{"compound": "(100) orthorhombic B4InSb5 surface", "space_group": "Imm2", "system": "t_film = 5.6 Å", "method": "GGA-PBEsol", "density of electronic states g(E) within roughly 0.2 eV on either side of the Fermi level [states/eV per atom]": 0.192}
{"compound": "(010) monoclinic MgN6Ti5 surface", "space_group": "C2/m", "system": "t_film = 13.4 Å", "method": "DFT-LDA", "remark": "doubtful: it includes the strain energy of another functional's geometry", "specific surface energy [J/m^2]": 3.6}